When C₂₂H₁₆F₆O₂S₂ (P-1, triclinic) is calculated with r²SCAN+rVV10, the magnitude of CQ(S) is 47.3 MHz and the highest NQR transition frequency for S is 25.2 MHz.
When Sr₃Mg₂In₇ (R-3m, rhombohedral) is calculated with DFT (r2SCAN), the resistivity–mean free path product along the worst axis is 24.5 ×10⁻¹⁶ Ω m².
We ran r²SCAN+rVV10 on ZrGeSeS₃ (Cmc2₁, orthorhombic) and found that its mean Zr Bader volume is 12.5 Å^3, its mean Ge Bader volume is 16.8 Å^3, its mean Se Bader volume is 29.6 Å^3 and its mean S Bader volume is 25.2 Å^3.
When CdSbP (C2, monoclinic) is calculated with r²SCAN+rVV10 shifted to the HSE06 gap, the calculated optical absorption onset relative to Eg is 0.75 eV, the direct absorption onset at α = 10 μm⁻¹ is 1.69 eV, the direct contribution to the absorption coefficient at 589 nm is 26 per μm and the ideal solar cell efficiency for a 0.5 μm thick absorber with direct absorption only is 12.2 %.
We ran DFT (r2SCAN) on NaRa₄Sb₃O₁₂ (Im-3m, cubic) and found that its Vzz at the Na nucleus is 0.00 ×10²¹ V/m², its Vzz at the Ra nucleus is 2.50 ×10²¹ V/m², its EFG asymmetry parameter η at the Ra site is 0.00, its Vzz at the Sb nucleus is -33.3 ×10²¹ V/m², its EFG asymmetry parameter η at the Sb site is 0.00 and its magnitude of CQ(Sb) is 437 MHz.
When Fe₅Ga (Cmmm, orthorhombic) is calculated with DFT (r2SCAN), the μ0M is 2.11 T and the spin polarization at the Fermi level is -34 %.
When Lu3PtAl3Si2 (P-62m) is calculated with DFT (r2SCAN), the Lu 5d orbital occupancy per atom is 2.4, the Lu 5d-band center vs. EF (occupied states) is -3.26 eV, the Lu 4f orbital occupancy per atom is 14, the Lu 4f-band center vs. EF (occupied states) is -5.14 eV, the Pt 5d orbital occupancy per atom is 8.9 and the Pt 5d-band center vs. EF (occupied states) is -4.77 eV.
When FeCo4Ga (C2/m) is calculated with DFT (r2SCAN), the shortest Co–Co distance is 2.38 Å, the nearest-neighbour Fe–Co distance is 2.46 Å and the nearest-neighbour Co–Ga distance is 2.49 Å.
When Cr₁₂Al₁₇ (I-43m, cubic) is calculated with DFT (r2SCAN), the formation energy is 0.00 eV per atom.
We ran DFT (r2SCAN) on Ca₂Ag₂Ga (C2/m, monoclinic) and found that its resistivity–mean free path product along the worst axis is 31.2 ×10⁻¹⁶ Ω m².
We ran hybrid DFT (HSE06) on BaNiHfS₃ (Cmcm, orthorhombic) and found that its calculated Eg (direct) is 0.41 eV, its calculated band gap with SOC is 0.40 eV and its calculated lowest direct energy gap with spin–orbit effects is 0.42 eV.
When Hf₃Zr₃GaBi₂ (P-62m, hexagonal) is calculated with DFT (r2SCAN), the σ_abs/V for a small spherical nanoparticle in water at λ = 400–700 nm is 14 μm²/μm³ and the σ_abs/V for a small spherical nanoparticle in water at λ = 700–1350 nm is 4.0 μm²/μm³.